DFT results

| Compound | Theory | Remark | Result |
|---|---|---|---|
| a single Os adatom on Au(100) | r2SCAN+rVV10 | this method missed its lab check on barriers; the adatom is metastable, as it's lower once it enters or rearranges the surface | E_a for hopping along the fast-diffusion direction 1.438 eV; adatom–surface atom exchange barrier, E_ex 0.135 eV |
| a single C adatom on Mo(211) | PBEsol | the same calculation in r2SCAN+rVV10 missed its lab check on barriers | E_a for hopping along the fast-diffusion direction 1.077 eV; surface migration energy by the hopping mechanism, second easiest direction 1.144 eV |
| Al adatom on monolayer WS2, biaxial tensile strain ε = 1.5%, single-adatom limit | rev-vdW-DF2 | the same calculation in r2SCAN+rVV10 missed its lab check on barriers; the program warned about an electronic state | E_a for hopping along the fast-diffusion direction 0.181 eV |
| O monomer on Ir(110) | r2SCAN+rVV10 | this method missed its lab check on barriers; the program warned about an electronic state; the slab's magnetism may be an artefact | E_a for hopping along the fast-diffusion direction 0.843 eV; surface migration energy by the hopping mechanism, second easiest direction 1.177 eV |